DFT results

We ran DFT-r2SCAN on LiLa<sub>2</sub>FeO<sub>6</sub> (R-3) and found that its maximum local magnetic moment is 2.37 μ_B, its magnetization is 0.00 T and its energetic preference for ferromagnetism over the lowest-lying alternative ordering is -12.1 meV per magnetic atom.
When pyrite-type MnSe2 (Pa-3) is calculated with DFT-r2SCAN, the density ρ is 5.38 g/cm3, the E<sub>compound</sub> − E<sub>competing</sub> phases is 46 meV per atom and the E<sub>coh</sub> is 3.39 eV atom⁻¹.
We ran DFT-r2SCAN on CaTiO3 (R-3) and found that its density ρ is 3.73 g/cm3, its E<sub>compound</sub> − E<sub>competing</sub> phases is 49 meV per atom and its E<sub>coh</sub> is 6.46 eV atom⁻¹. Measurements on CaTiO3 (Pnma) find a density of 3.98 g/cm³ (298 K).
We ran DFT-HSE06 on K<sub>3</sub>NaPt<sub>2</sub>As<sub>4</sub> (P-1) and found that its calculated band gap is 1.12 eV.
We ran DFT-r2SCAN on PON (P32) and found that its density ρ is 3.02 g/cm3 and its E<sub>coh</sub> is 4.93 eV atom⁻¹.
When BaSrMn<sub>4</sub>N<sub>4</sub> (P4/mmm) is calculated with DFT-r2SCAN, the maximum local magnetic moment is 3.24 μ_B, the magnetization is 0.00 T and the energetic preference for ferromagnetism over the lowest-lying alternative ordering is -632 meV per magnetic atom.
When Li<sub>2</sub>PdCl<sub>4</sub> (C2/m) is calculated with DFT-HSE06, the calculated band gap is 2.28 eV.
When VWO<sub>4</sub> (C2/m) is calculated with r2SCAN+rVV10, the density ρ is 7.87 g/cm3, the E<sub>compound</sub> − E<sub>competing</sub> phases is -12 meV per atom, the E<sub>coh</sub> is 6.61 eV atom⁻¹ and the N(E<sub>F</sub>) is 0.19 per eV per atom.